Calculated properties

[DFT-LDA] Al2Sn2Se3S [Fmm2], -3% uniaxial deformation along [010]: theoretical bandgap = 0.00 eV
[HSE06 hybrid DFT] IrB (iridium monoboride) [Immm]: theoretical bandgap = 0.00 eV
[r2SCAN meta-GGA] KSeO2F (potassium fluoroselenite) [P21/m]: theoretical bandgap = 3.85 eV
[DD-RSH-CAM] TlInTi2O7 [C2]: theoretical bandgap = 4.73 eV
[rev-vdW-DF2] LuMoN3 [Ama2]: theoretical bandgap = 0.92 eV
[DFT (PBEsol)] Cu4Sb [I4/m]: theoretical bandgap = 0.00 eV
[optB86b-vdW] ScInS3 [P21/m], +1.5% uniaxial deformation along [010], cell otherwise fixed: theoretical bandgap = 1.71 eV
[DFT (PBEsol)] Al5Y [P4/mmm]: theoretical bandgap = 0.00 eV
[TM] KCN [Pmmn]: theoretical bandgap = 5.19 eV
[v2-sregTM] ScGe2NbO8 [I-4m2]: theoretical bandgap = 3.25 eV
[r2SCAN meta-GGA] ScZrP2 [R-3m]: theoretical bandgap = 0.00 eV
[r2SCAN meta-GGA] wurtzite aluminum antimonide [P63mc]: theoretical bandgap = 1.40 eV [experiment: AlSb (phase not stated): band gap = 1.6 eV (indirect, conduction minimum at X)]
[HSE06 hybrid DFT] Ru2Al3 [I4/mmm], -4.5% (110) biaxial strain, out-of-plane dimension fixed: theoretical bandgap = 0.00 eV
[HISS] BaCoAsO6 [P312], in the unit cell of BaRhAsO6: theoretical bandgap = 2.20 eV
[DFT (PBEsol)] SnAuAgIn [P42/mmc]: theoretical bandgap = 0.00 eV
[HSE06+D3] InClBr2 [Cm]: theoretical bandgap = 4.00 eV
[OFR2] Hf2InN [P63/mmc]: theoretical bandgap = 0.00 eV
[optPBE-vdW] Mg3SrO4 [Cmmm]: theoretical bandgap = 3.21 eV
[SOGGA11] Sc3Sb2S [Immm]: theoretical bandgap = 0.00 eV
[DFT (PBEsol)] CaAg5In [I-4m2]: theoretical bandgap = 0.00 eV
[GAM] HfSnS2Se2 [Cm]: theoretical bandgap = 0.00 eV
[HSE06 hybrid DFT] Ru2Co [P-62m]: theoretical bandgap = 0.00 eV
[GW (G0W0 from HSE06)] Na2PbCdCl6 [R3]: theoretical bandgap = 5.88 eV
[HISS] Sn3Pb6Si [R3m]: theoretical bandgap = 0.00 eV